First-principles data

Formula, Symmetry, Case, Functional, Mean atomic volume [Å3/atom]
Fe2OsAl, Pmmm, -, r2SCAN, 13
BaSeS2, P-42_1m, -, r2SCAN+rVV10, 25
YInHfTe5, P2_1/m, -, r2SCAN+rVV10, 35
BiIrO3, P2_1/c, no spin, r2SCAN+rVV10, 14
HfSn3, Cmmm, -, r2SCAN, 26
SrNbWO6, P4mm, -, r2SCAN, 13
TlCd2AuS4, I4/m, -, r2SCANh, 24
Rh2Al2Bi, C2/m, -, r2SCAN+rVV10, 17
Mg2Sc2Se5, P-3m1, -, r2SCAN+rVV10, 25
AgMoPO4F2, P-1, -, r2SCAN+rVV10, 13
Zr3MoN5, C2/m, -, r2SCAN, 12
Cr2Sn2S5, Pnma, -, HSE06+D3, 20